Q: What does r2SCANh, with r2SCAN's spin-orbit correction give for TiZn16Ge15As8P24 (P1) (wavelength: 850, thickness: 1000, diameter: 30, bias: 2, gap: own, bands: semilocal)?
A: The calculated band gap in the photodiode is 1.37 eV.

Q: What does HSE06, with r2SCAN's spin-orbit correction give for Y3SbO7 (Cmcm) (wavelength: 193, thickness: 1000, diameter: 30, bias: 2, gap: HSE06, bands: semilocal)?
A: The calculated band gap in the photodiode is 4.86 eV.